Calculated properties

Formula	System	Theory	Remark	r(Mo···Br) of the scissile bond in the transition structure [angstrom]	Forming Br-Si bond distance at the TS [angstrom]	TS imaginary mode frequency with a frozen slab (absolute value) [cm-1]	net adsorbate charge at the transition state from Bader analysis [e]	ΔE_ZPE‡ for the forward reaction [eV]
MoO2Br2* + Si* → MoO2Br* + SiBr* on Mo3Si(110) (Si termination, precovered with 17.7 Si per nm²)	supercell area of 1.35 nm²	rev-vdW-DF2	the surface itself rearranges; the layer rearranges into a higher form than its reference, and a lower one may exist; the search may have missed a lower arrangement of the layer; a lower path, on which other bonds change too, may exist	3.34	2.47	33	-2.78	-0.01